Calculated properties

## ScAl3N4 [P-43m]
GGA-PBEsol results
elastic Debye temperature: 725.5 K

## PtAl₄Si [R3̄m, No. 166], (101̄0) surface plane, thickness t = 6.1 Å
N12 results
calculated band gap: 0.00 eV

## AgCu₂PS₄ [Pmn2₁, No. 31]
rev-vdW-DF2 results
calculated widest gap near the Fermi level: 1.118 eV
calculated gap between filled and empty levels: 1.118 eV

## Fe₂PtAu [P4/mmm, No. 123]
PBEsol+DMFT results
calculated band gap: 0.00 eV

## Ni₅GaAs [P4/mmm, No. 123], silicon-on-arsenic substitution (Si_As), 1/4 substitution
HISS results
density of states within about 0.4 eV of the Fermi level: 0.202 states/eV per atom

## Zn6S3SeTe2 [Cm], neutral Zn vacancy (site 3 of 6), 24-atom cell, from the pure elements
HSE results
remark: doubtful: it includes the strain energy of another functional's geometry
formation energy: 3.84 eV

## Y₄PtSe₂S [P2/m, No. 10], lanthanum-on-yttrium substitution (La_Y) (next to 2 Pt, 1 S and 3 Se), 1/16 substitution
HSE results
density of states within about 0.4 eV of the Fermi level: 0.429 states/eV per atom

## SrLa₂S₂F₄ [I4/mmm, No. 139]
HSE results
lattice constant a: 4.054 Å
lattice constant c: 19.79 Å
density: 5.162 g/cm³
mean distance to the nearest neighbour: 2.609 Å
shortest distance between two atoms: 2.489 Å

## AuAgSn2 [P21/m], (010) surface, 4.3 Å film
BEEF-vdW results
remark: doubtful: the k-mesh, or the interpolation on it, may be too coarse
work function: 4.50 eV

## Pb4Sn3S5Se2 [Cm], neutral Li interstitial, 42-atom cell, from the pure elements
HSE results
remark: doubtful: it includes the strain energy of another functional's geometry
formation energy: -0.52 eV

## CaAuZn₂, (010) film, around 10 Å in thickness, indices relative to the ordered structure's axes, outermost Ca exchanged for Mg
WC results
remark: doubtful
density of states within about 0.2 eV of the Fermi level: 0.467 states/eV per atom

## Cu2HgGeS2Se2 [C2], Bi substituting for Se, 1 in 8
LDA results
remark: doubtful: it includes the strain energy of another functional's geometry
substitution energy: 1.49 eV